* ordered Cd0.25Hg0.75S0.5Se0.25Te0.25 (Amm2): Stillinger-Weber (force field) transverse speed of sound in a polycrystal 1.712 km/s, elastic Debye temperature 188.5 K
* ordered LuCuCoAs0.5P1.5 (C2): SevenNet-l3i5 (machine-learned potential) transverse speed of sound in a polycrystal 2.107 km/s, elastic Debye temperature 289.5 K
* ordered Ga0.2Al0.8As0.6Sb0.4 (I-4m2): DFT (PBEsol) transverse speed of sound in a polycrystal 2.858 km/s, elastic Debye temperature 322.7 K
* Sc4IrCuAuIn (P2/m): SevenNet-l3i5 (machine-learned potential) transverse speed of sound in a polycrystal 1.570 km/s, elastic Debye temperature 196.4 K
* Cu2HfSe3 (C2/m): DFT (PBEsol) transverse speed of sound in a polycrystal 1.874 km/s, elastic Debye temperature 229.3 K
* Ta2PtGe2 (C2/m): DFT (PBEsol) transverse speed of sound in a polycrystal 1.709 km/s, elastic Debye temperature 227.1 K
* Be3Zn2CdSe3Te3 (P31m): MACE-MPA-0 (machine-learned potential) transverse speed of sound in a polycrystal 2.371 km/s, elastic Debye temperature 271.9 K
* Cu4Cd2TiSnSe4Te4 (Amm2): PET-OMat-S (machine-learned potential) transverse speed of sound in a polycrystal 1.700 km/s, elastic Debye temperature 189.0 K
* BaSrY2O5 (Cm): MACE-MPA-0 (machine-learned potential) transverse speed of sound in a polycrystal 2.828 km/s, elastic Debye temperature 364.3 K
* Pt2CoNi4Al7 (Pm): SevenNet-l3i5 (machine-learned potential) (remark: doubtful: it relaxed to a cell whose proportions differ from the given one's by over 8%) transverse speed of sound in a polycrystal 2.040 km/s, elastic Debye temperature 293.8 K
* Al6P2As3Sb (Pmm2): PET-OMAD-S (machine-learned potential) transverse speed of sound in a polycrystal 3.226 km/s, elastic Debye temperature 376.6 K
* Ca2LaInSeS3 (Pm): MACE-MPA-0+D3(BJ) (machine-learned potential) transverse speed of sound in a polycrystal 2.218 km/s, elastic Debye temperature 251.0 K
* Nb4Si4Bi3Sb (I4mm): PET-OMat-S (machine-learned potential) transverse speed of sound in a polycrystal 2.974 km/s, elastic Debye temperature 363.4 K
* HfZr2ZnO (Cmc21): DFT (r2SCAN) transverse speed of sound in a polycrystal 3.137 km/s, elastic Debye temperature 406.1 K
* HfZn3Al2Ga (C2/m): DFT (r2SCAN) transverse speed of sound in a polycrystal 2.854 km/s, elastic Debye temperature 361.3 K
* Ga2Mg5Bi (I4/mmm): PET-MAD-S 1.6 (machine-learned potential) transverse speed of sound in a polycrystal 2.295 km/s, elastic Debye temperature 274.3 K